Computed values

Q: What does rev-vdW-DF2 give for the reaction Mo(Cp)* → Mo* + (Cp)* on Mo(110) precovered with 10.7 O per nm² (1.12 nm² cell) (remark: this method missed its lab check on clean surfaces' barriers; the layer rearranges into a higher form than its reference, and a lower one may exist; the layer has a lower arrangement that the search missed; the saddle has no imaginary mode on a rigid slab; DFT didn't follow the whole path)?
A: The Ea,rev (from separately adsorbed products) is 1.72 eV.